Computed values

GaN, gallium vacancy next to a fluorine interstitial defect, charge +1, spin 3/2, about C3v symmetry, nucleus: Ga with 4 N at 1.92 to 1.94 Å, 1.92 Å from the atom with the most spin, mean of 6 alike
functional: DD-PBE0 on HSE06 geometries
remark: a state with opposed spins is lower; the ground state is unsure; the isotropic part lacks core polarization
isotropic hyperfine parameter a(⁶⁹Ga): -34.0 MHz
⁶⁹Ga anisotropic hyperfine parameter b (A∥ = a + 2b): 0.37 MHz